Q: What does PET-OMat-S+D3(BJ) (machine-learned potential) give for a sheet of Bi2Sb2STe5 [P2/m] (1 layer)?
A: The formation energy is -0.13 eV per atom.

Task: estimate the DD-RSH-CAM result for Sb_S (next to 1 Hf and 2 Zr) in ordered Hf0.25Zr0.75SSe [P3, No. 143] (1 out of 12).
Answer: net spin moment of the cell 1 μB and largest spin moment on one atom 0.300 μB

Task: estimate the HSE result for the (100) surface of Pd8SbSe2 [C2/m] (7.0 Å film) (remark: doubtful: it includes the strain energy of another functional's geometry).
Answer: surface energy 0.47 J/m²

Q: What does GGA-PBEsol give for NiInSn [F-43m, No. 216]?
A: The density of states within about 0.4 eV of the Fermi level is 0.415 states/eV per atom and the energy of mixing from NiSn2 and NiIn2 in the Fm-3m structure is -30.04 meV/atom.

Q: What does r2SCANh give for HfTi2VO8 [Cm]?
A: The calculated gap between filled and empty levels is 1.981 eV and the largest spin moment on one atom is 0.816 μB.

Task: estimate the vdW-DF2 result for the (11-20) surface of Y3Bi2S [P-3m1] (8.4 Å film) (remark: doubtful: it includes the strain energy of another functional's geometry).
Answer: surface energy 0.76 J/m²

Q: What does WC give for the (1 1 0) surface of Sr3NiAg [C2/m, No. 12] (12.0 Å slab) (remark: doubtful: it includes the strain energy of another functional's geometry)?
A: The surface energy is 0.84 J/m².

Q: What does GGA-PBEsol give for the (10-11) surface of NaMnCl3 [R-3] (10.8 Å film)?
A: The surface energy is 0.25 J/m².

Task: estimate the LDA+U result for MnS2O6F2 [P-3, No. 147] (remark: without LO-TO splitting).
Answer: highest zone-center phonon frequency 1212 cm⁻¹

Task: estimate the GGA-PBEsol result for Ti2V3W [R-3m, No. 166].
Answer: calculated band gap 0.00 eV

Task: estimate the PBEsol+DMFT result for Cu_Rh in MnRhP [P31m, No. 157] (1 out of 9).
Answer: largest lasting moment of a d shell in the paramagnet 3.077 μB and largest instantaneous moment of a d shell 3.330 μB

Q: What does HSE give for ordered Sc0.5Al0.5N [P2/m, No. 10]?
A: The calculated widest gap near the Fermi level is 1.899 eV and the calculated gap between filled and empty levels is 1.899 eV.

Q: What does PBEsol+D3(BJ) give for InAlTe2S [Cm]?
A: The formation energy is -0.45 eV per atom.

Task: estimate the SevenNet-l3i5+D3(BJ) (machine-learned potential) result for Sr2YSbO6 [R-3, No. 148].
Answer: volume 14.3 Å³ per atom

Q: What does r²SCAN give for ordered Ga0.5Al0.5As0.5Sb0.5 [R3m, No. 160]?
A: The volume is 25.9 Å³ per atom.

Q: What does WC give for Sc4SbS3 [P63/mmc, No. 194]?
A: The density of states within about 0.4 eV of the Fermi level is 0.498 states/eV per atom.

Task: estimate the r²SCAN result for CaFe2BiO6 [R3, No. 146].
Answer: density of states within about 0.4 eV of the Fermi level 0.195 states/eV per atom, spin polarisation near the Fermi level 26.01 % and largest spin moment on one atom 3.740 μB

Q: What does rVV10+SOC give for the (10-10) surface of NbIr3 [P63/mmc, No. 194] (9.6 Å slab)?
A: The surface energy is 3.07 J/m².

Task: estimate the r2SCAN+rVV10 result for Rb2ThPbS4 [P2/m, No. 10].
Answer: calculated widest gap near the Fermi level 2.127 eV and calculated gap between filled and empty levels 2.127 eV

Task: estimate the GGA-PBEsol result for F substituting for O (5-fold site) in GdAlO3 [Imma] (1 in 24).
Answer: net spin moment of the cell 55 μB and largest spin moment on one atom 6.765 μB

Q: What does LDA+U give for Mn2HfSnO6 [R3]?
A: The largest spin moment on one atom is 4.523 μB.

Task: estimate the WC result for a (100) slab of PdZrAs2 (film thickness ~8 Å, plane indexed on the ordered lattice, Zn replacing the outermost Pd atoms).
Answer: density of states within about 0.2 eV of the Fermi level 0.499 states/eV per atom

Q: What does revTPSS give for the (11-20) surface of FrCrSe2 [R3m, No. 160] (5.8 Å slab)?
A: The largest spin moment on one atom is 3.215 μB.

Task: estimate the r2SCAN+D3(BJ)-ATM+SOC result for CaAuF4 [I4/mcm] (remark: doubtful: the average over energy may be far from the value at the Fermi level itself, and can even change the other way).
Answer: density of states within about 0.4 eV of the Fermi level 0.435 states/eV per atom